DFT results

IrRh2Pt12 (space group I4/m), P = 20 GPa
functional: optB88-vdW
N(E) within ~0.4 eV of E_F: 1.442 states/eV per atom

Y6As2Sb3Bi (space group C2/m), -1% biaxial strain in the (001) plane
functional: DFT (PBEsol)
N(E) within ~0.4 eV of E_F: 0.169 states/eV per atom
energy difference ΔE with respect to the unstrained lattice: 2.163 meV per atom
mean in-plane normal stress in the tension-positive convention: -1.240 GPa

barium ozonide (space group C2/c), applied [001]–[010] shear of +2.4%
functional: DFT (PBEsol)
N(E) within ~0.4 eV of E_F: 0.729 states/eV per atom
energy difference ΔE with respect to the unstrained lattice: 0.389 meV per atom
shear stress: 0.434 GPa

Mg4GaPb (space group P4/mmm)
functional: DFT (PBEsol)
N(E) within ~0.4 eV of E_F: 0.352 states/eV per atom